DFT results

According to DFT-r2SCAN, cubic CaPt<sub>4</sub>Au intermetallic [F-43m, No. 216] has a position of the reflectivity dip of 400 nm and a dip reflectance of 52 %.
At the DFT-r2SCAN level, Mg3Bi [Pm-3m] shows a position of the reflectivity dip of 500 nm and a dip reflectance of 57 %.
According to r²SCAN+rVV10, monoclinic lanthanum iridium platinum iodide La<sub>4</sub>IrPtI<sub>2</sub> [P2/m, No. 10] has a position of the reflectivity dip of 480 nm and a dip reflectance of 24 %.
At the DFT-r2SCAN level, rhombohedral Sc<sub>4</sub>Ir<sub>2</sub>PdZn intermetallic [R-3m, No. 166] shows a position of the reflectivity dip of 420 nm and a dip reflectance of 32 %.